Task: estimate the HSEsol result for the (001) surface of YAu$_{2}$ (space group I4/mmm) (4.5 Å thin film).
Answer: work function φ 4.46 eV

Task: estimate the HSE06 result for the (101) surface of Zr$_{2}$NbSi$_{2}$ (space group P4/mbm) (11.4 Å thin film).
Answer: work function φ 3.61 eV

Q: What does HSE06 give for the (0001) surface of TaRh$_{3}$ (space group P6$_{3}$/mmc) (6.6 Å thin film)?
A: The work function φ is 4.94 eV.

Q: What does PBEsol give for a (100) surface slab of Sc$_{2}$Ni$_{2}$In (ca. 7 Å thick, in the ordered crystal's own setting, outermost Ni sites occupied by Pd)?
A: The work function φ is 3.54 eV.

Task: estimate the BEEF-vdW result for the (001) surface of Au$_{3}$Cu$_{2}$ (space group C2/m) (13.4 Å thin film).
Answer: work function φ 5.04 eV

Task: estimate the PBEsol result for a (10-10) film of Mg2Eu (about 11 Å thick, with Sr for the outermost Eu).
Answer: work function φ 2.82 eV

Task: estimate the HSE06 result for a (100) film of YNiSiN (about 7 Å thick (on the ordered crystal's own axes), with Cu for the outermost Ni).
Answer: work function φ 3.74 eV

Q: What does BEEF-vdW give for the (110) surface of Ni3Fe (space group P4/mmm) (5.2 Å film)?
A: The work function φ is 4.96 eV.